tetragonal K2CdSiO4 [No. 82] by DFT (r2SCAN) => ε_elec from r2SCAN 2.82
Be in GaN by VASP (PBE+U) => log₁₀ of the hole capture coefficient Cp -4.56 cm³/s, radiative electron capture rate constant 0.311 10⁻¹³ cm³/s
orthorhombic LaNiGe2 [No. 63], (010) surface by PET-MAD (on structures that it relaxed, not DFT) => activation energy for dissociative chemisorption of H2(g) (ML potential energies and geometries) 0.31 eV
orthorhombic ZrTa4B10 [No. 65] by DFT (r2SCAN) => total magnetic moment per atom 0.0 μB/atom
TlSbF8 [P-1], (11-1) surface by band alignment in G0W0 (on r²SCAN's bands) => E_vac − E_VBM at the G0W0 level 12.45 eV, E_vac − E_CBM (G0W0, most stable face) 5.81 eV
RaAuAs [P-6m2] by r²SCAN+rVV10 => total magnetic moment per atom 0.0 μB/atom
B2 ScIr [Pm-3m], (211) surface by DFT-PBE => γ_surf 2.0 J/m²
trigonal TcPt3B [No. 156] by DFT (r2SCAN) => volume 13 Å^3/atom
tetragonal RbNaS [No. 129] by r²SCAN+rVV10 => E_f -1.3 eV/atom
orthorhombic MgSeO3 [No. 62], (001) surface by DFT (r2SCAN) => γ_surf 0.3 J/m²
GdGaAl [P-6m2], face: (0 0 1) by a learned potential, on slabs that it relaxed and DFT didn't => mean surface energy γ of the equilibrium morphology (slabs relaxed by ML force field, not by DFT) 1.34 J/m², area fraction of the dominant facet family in the Wulff shape (MLIP-relaxed slabs, no DFT relaxation) 58 %, flatness of the equilibrium crystal shape from slabs relaxed with a machine-learning potential rather than DFT 1.05, elongation of the equilibrium crystal shape from slabs relaxed with a machine-learned potential rather than DFT 1, Wulff particle sphericity Ψ (surface slabs relaxed by a machine-learning force field, not DFT) 0.96, {001} contribution to the surface area of the equilibrium crystal shape (ECS), from slabs optimized with an ML potential rather than DFT 4 %
tetragonal TlNi2S2 [No. 139], (001) surface, another cut, no spin by DFT-PBE => γ_surf 0.2 J/m²
monoclinic BeGa2Br4 [No. 4] by r²SCAN+rVV10 => total magnetic moment per atom 0.0 μB/atom
cubic Pt6AuSb [No. 225], (111) surface by RPBE => adsorption energy of atomic oxygen at the GGA-RPBE level 1.77 eV, ΔE_ads(OH) at the RPBE level 0.49 eV, DFT-RPBE adsorption energy of atomic oxygen minus that of OH 1.28 eV
Ca2SmNi2 [C2/m] by DFT (r2SCAN) => volume 25 Å^3/atom
trigonal TlScS2 [No. 164], (0001) surface, another cut by r²SCAN+rVV10 (remark: may be polar) => γ_surf 0.8 J/m²
hexagonal EuF3 [No. 176] by DFT (r2SCAN) => calculated minimum direct energy gap 0.75 eV
orthorhombic Sb2Se3 by r²SCAN+rVV10 => ρ_calc 5.74 g cm⁻³, E_compound − E_competing phases -51 meV/atom, crystal binding energy relative to isolated atoms 3.03 eV/atom; vs measured: density = 5.81 g/cm³ (orthorhombic, 298 K), cohesive energy = 2.82 eV per atom (heats of formation)
Si–Si(O)(O) dimer capped with H at each end under an applied strain of −0.5% by Quantum ESPRESSO (PBE, equivalent core) => ΔBE(Si 2p, right atom) 2.52 eV
tetragonal BaCaSi [No. 129] by DFT-PBE => E_f -0.4 eV/atom
Ac3Mg3Ni2Ag [P-62m] by DFT (r2SCAN) => volume 25 Å^3/atom
cubic ScV2Al20 [No. 227] by BEEF-vdW => E_f -0.2 eV/atom
tetragonal CoUTe2 [No. 129] by DFT (r2SCAN) => E_f -0.5 eV/atom
WSe2 containing 10^20.64 Ta atoms/cm³, grown at 900 °C and anion richness 0.6 (0 = anion-poor, 1 = anion-rich) by HSE06 with charged-cell correction => acceptor level measured from the valence-band edge 0.151 eV